Calculated properties

1. ordered PtIn1.5Ga0.5 [Pn-3m, no. 224]: N12 energy of mixing from PtIn2 and PtGa2 in the Fm-3m structure 42.07 meV/atom
2. PtInGa [F-43m, no. 216]: LAK (remark: doubtful: it includes the strain energy of another functional's geometry) energy of mixing from PtIn2 and PtGa2 in the Fm-3m structure 56.84 meV/atom